{"formula": "(2×1)-reconstructed Si0.5Ge0.5(100) surface with each dimer atom terminated by one chlorine atom", "case": "etch step (*Ge)2(*SiCl)GeCl + HCl(g) → (*Ge)2GeCl2 + *SiHCl (HCl breaking the Ge-Si dimer bond), at the Ge that starts bonded to Cl at 2.16, Ge at 2.44, Ge at 2.45 and Si at 2.47 Å, whose 2.47 Å bond breaks, 1.22 nm² cell", "xc": "r2SCAN+rVV10", "remark": "its k-points omit Γ, so the gap may be too wide; one random arrangement of the alloy", "E_HOMO − E_vac of the slab before reaction [eV]": -6.30, "position of the slab's lowest empty level prior to reaction, with the vacuum level set to zero [eV]": -4.82}
{"formula": "H/Si(111) at a coverage of one H on every top-layer Si atom", "case": "etch step (*Si)SiHF2 + H2O(g) → *SiH + SiHF2(OH)(g) (H2O breaking the last Si-Si back bond), 1.15 nm² cell", "xc": "r2SCAN+rVV10", "remark": "its k-points omit Γ, so the gap may be too wide", "E_HOMO − E_vac of the slab before reaction [eV]": -5.31, "position of the slab's lowest empty level prior to reaction, with the vacuum level set to zero [eV]": -3.87, "slab HOMO energy vs. vacuum after reaction, with any gas-phase product removed [eV]": -5.05}
{"formula": "Si3N4 (amorphous, surface NH2: 4.3 nm⁻², surface NH: 4.3 nm⁻²)", "case": "etch step (*N)SiF3 + H2O(g) → *NH + SiF3(OH)(g) (H2O breaking the last Si-N back bond; once the site has reacted with 2 HF; the site also has a dative bond to *NH2), at the Si that starts bonded to F at 1.61, F at 1.61, F at 1.63, N at 1.73 and N at 2.15 Å, whose 1.73 Å bond breaks, 1.16 nm² cell", "xc": "r2SCAN+rVV10", "remark": "its edge-sharing tetrahedra may be unusually reactive; one patch of a glass that a learned potential made; one site of one small amorphous model; the surface is metastable, as it has a lower form", "slab HOMO energy vs. vacuum after reaction, with any gas-phase product removed [eV]": -4.65, "E_LUMO of the reacted slab (E_vac = 0, any gas product removed) [eV]": -0.78, "change in outward dipole moment per cell after the reaction step and removal of any gaseous product, relative to the surface before the step [e Å]": 0.18}
{"formula": "non-crystalline TiO2 with 4.1 surface OH groups per square nanometer", "case": "inhibitor layer of aniline (bound by aniline + OH* → C6H6N* + H2O), 1.46 nm² cell, 0.7 molecules per nm²", "xc": "r2SCAN+rVV10", "remark": "one patch of a glass that a learned potential made", "slab E_HOMO (vacuum level = 0) [eV]": -5.87, "conduction band minimum of the slab relative to vacuum [eV]": -4.60}
{"formula": "non-crystalline InGaZnO4 bearing 6.9 surface OH groups per nm²", "case": "reaction O-H* + SnMe4 → O-SnMe3* + CH4 (first ligand exchange), 1.16 nm² cell", "xc": "r2SCAN+rVV10", "remark": "one patch of a glass that a learned potential made", "slab HOMO energy vs. vacuum after reaction (any gas-phase product removed) [eV]": -5.50, "post-reaction slab LUMO (vs. vacuum, any volatile product removed) [eV]": -3.64, "change in outward dipole moment per cell from the pre-reaction to the post-reaction surface (any gaseous product removed) [e Å]": 0.24}
{"formula": "non-crystalline Al2O3 with 7.2 surface OH groups per square nanometer", "case": "inhibitor layer of butanoic acid (bound by nPrCOOH + OH* → C4H7O2* + H2O), 1.11 nm² cell, 0.9 molecules per nm²", "xc": "r2SCAN+rVV10", "remark": "one patch of a glass that a learned potential made; the slab has a lower form", "slab E_HOMO (vacuum level = 0) [eV]": -6.07, "conduction band minimum of the slab relative to vacuum [eV]": -1.47}
{"formula": "α-quartz SiO2(0001) with 9.7 geminal silanols per nm²", "case": "etch step (*O)2SiF(OH) + HF(g) + NH3(g) → (*O)2SiF2 + H2O(g) + NH3(g) (HF replacing OH, with NH3 as the proton's relay), 1.44 nm² cell", "xc": "r2SCAN+rVV10", "E_HOMO − E_vac of the slab before reaction [eV]": -8.19, "position of the slab's lowest empty level prior to reaction, with the vacuum level set to zero [eV]": -1.93, "slab HOMO energy vs. vacuum after reaction, with any gas-phase product removed [eV]": -8.17, "E_LUMO of the reacted slab (E_vac = 0, any gas product removed) [eV]": -1.95}
{"formula": "initially bare Ge(100), with buckled dimers (p(2×2)), after adsorbing 6.3 O per nm²", "case": "1.28 nm² cell", "xc": "r2SCAN+rVV10", "remark": "a rebuilt layer, which a real surface needn't reach; this method missed its lab check on level shifts", "vacuum-referenced valence-band maximum (VBM) of the slab [eV]": -5.49, "conduction band minimum of the slab relative to vacuum [eV]": -5.07}
{"formula": "non-crystalline Ta2O5 with 4.7 surface OH groups per square nanometer", "case": "inhibitor layer of 3-hexyne (bound by hexyne + H* → C6H11*), 1.27 nm² cell, 0.8 molecules per nm²", "xc": "r2SCAN+rVV10", "remark": "one patch of a glass that a learned potential made; the slab has a lower form; this layer may not form", "slab E_HOMO (vacuum level = 0) [eV]": -5.19, "conduction band minimum of the slab relative to vacuum [eV]": -3.04}
{"formula": "pristine amorphous HfO2 surface", "case": "1.20 nm² cell", "xc": "r2SCAN+rVV10", "remark": "one patch of a glass that a learned potential made", "vacuum-referenced valence-band maximum (VBM) of the slab [eV]": -7.07, "conduction band minimum of the slab relative to vacuum [eV]": -2.80}
{"formula": "adsorbate-free CaO(100)", "case": "1.37 nm² cell", "xc": "HSE06-D3(BJ)//r2SCAN+rVV10", "vacuum-referenced valence-band maximum (VBM) of the slab [eV]": -4.85, "conduction band minimum of the slab relative to vacuum [eV]": -0.83}
{"formula": "bare wz-ZnO(10-10) slab", "case": "etch step PF3(g) → F (on 2 Zn) + PF2 (on 1 O and 1 Zn) (PF3 breaking its P-F bond), 1.34 nm² cell", "xc": "r2SCAN+rVV10", "E_HOMO − E_vac of the slab before reaction [eV]": -5.91, "position of the slab's lowest empty level prior to reaction, with the vacuum level set to zero [eV]": -4.68, "outward dipole moment of the cell with the products adsorbed, relative to the unreacted surface [e Å]": -0.18}
{"formula": "fluorinated bixbyite In2O3(111), with 3.4 bridging F per nm²", "case": "etch step *InF2 + *O + HF(g) + HF(g) → *InF2-F + *O-H + HF(g) (HF splitting its H-F bond over InF2 and O, with a second HF as the proton's relay), 1.78 nm² cell", "xc": "r2SCAN+rVV10", "E_HOMO − E_vac of the slab before reaction [eV]": -7.26, "position of the slab's lowest empty level prior to reaction, with the vacuum level set to zero [eV]": -5.52, "slab HOMO energy vs. vacuum after reaction, with any gas-phase product removed [eV]": -7.45, "E_LUMO of the reacted slab (E_vac = 0, any gas product removed) [eV]": -5.70}
{"formula": "HF-dosed m-ZrO2(-111), initially clean, at an uptake of 6.8 HF nm⁻²", "case": "1.33 nm² cell", "xc": "r2SCAN+rVV10", "remark": "a rebuilt layer, which a real surface needn't reach", "vacuum-referenced valence-band maximum (VBM) of the slab [eV]": -7.43, "conduction band minimum of the slab relative to vacuum [eV]": -3.36}
{"formula": "native oxide of tungsten, modeled as amorphous WO3 with 4.1 OH per nm²", "case": "full inhibitor layer of pyridine (bound by pyridine + H* → C5H6N*), 1.46 nm² cell, 1.4 molecules per nm²", "xc": "r2SCAN+rVV10", "remark": "one more molecule would fit; one patch of a glass that a learned potential made; this layer may not form", "slab E_HOMO (vacuum level = 0) [eV]": -5.97, "conduction band minimum of the slab relative to vacuum [eV]": -3.25}